Task: estimate the r²SCAN result for Zn2Hg3S2Te3 [Cm].
Answer: mean distance between the zinc site and the 4 closest atoms 2.522 Å

Task: estimate the HSE06 result for Zn2Cd4Se3Te3 [Cm].
Answer: mean distance between the zinc site and the 4 closest atoms 2.606 Å

Q: What does r²SCAN give for ZnAlInS2Te2 [C2]?
A: The mean distance between the zinc site and the 4 closest atoms is 2.515 Å.